Computed values

bare Mo(110) slab, surface Mo atom (bonded to 10 Mo, and to 2 N of the adsorbate; level with the adsorbate-free surface's top heavy atom; one of 2 alike) beside intact adsorbed N2, adsorption density 0.89 nm⁻²
functional: PBEsol ΔSCF on r2SCAN+rVV10 geometries
core-level Mo 3d5/2 binding energy (from the Fermi level, calibrated to one measured line): 227.92 eV
core-level Mo 3d5/2 binding-energy shift (relative to the substrate's own line): 0.02 eV